First-principles data

| compound | system | method | remark | result |
|---|---|---|---|---|
| elementary step CH₃C(CH₂)CH₃* + * → CH₃C(CH₂)CH₂* + H* on Mo(321) | - | harmonic transition-state theory on rev-vdW-DF2 | this method missed its lab check on barriers | log10 of the forward rate constant in s⁻¹ at 200 °C 11.0; log10 of the forward rate constant in s⁻¹ at 300 °C 11.3; log10 of the forward rate constant in s⁻¹ at 400 °C 11.5; log10 k_b (s⁻¹ per site, unit coverages) at 300 °C 2.6; log10 of the probability of reaction per surface impingement from the gas at 300 °C 0.0 |
| reaction Al(Me-amd)(CH3)* → Al(Me-amd)* + CH3* on Ru(10-11) | Me-amd: N,N'-dimethylacetamidinate | harmonic transition-state theory on optB88-vdW//rev-vdW-DF2 | the same calculation in rev-vdW-DF2 missed its lab check on barriers | log10 of the forward rate constant in s⁻¹ at 200 °C 5.3; log10 of the forward rate constant in s⁻¹ at 300 °C 6.3; log10 of the forward rate constant in s⁻¹ at 400 °C 7.0; log10 k_b (s⁻¹ per site, unit coverages) at 300 °C 5.8 |